Calculated properties

According to PET-MAD-S 1.6 (machine-learned potential), In2Ga3AlSb6 (No. 156) has a lowest optical phonon frequency at Γ (imaginary shown as negative) of 25.31 1/cm.